Ca2ZnGa6 (1 1 0) surface [C2/m], 5.0 Å film
functional: WC
remark: doubtful
density of states within about 0.2 eV of the Fermi energy: 0.373 states/eV per atom

Sc4Au2CuGa (11-20) surface [R-3m], 11.7 Å film
functional: r²SCAN+SOC
density of states within about 0.2 eV of the Fermi energy: 0.725 states/eV per atom